Simulation summary

ordered Hf<sub>0.5</sub>Ti<sub>0.5</sub>NBr (P2/m, #10) was studied in r2SCAN+D3(BJ), where its formation energy equals -1.83 eV per atom.